{"compound": "CsSnF₃", "space_group": "R3m", "method": "r²SCAN+rVV10", "ρ_calc [g/cm^3]": 4.69, "formation energy with respect to competing phases [meV per atom]": 68, "cohesive energy [eV atom⁻¹]": 4.08}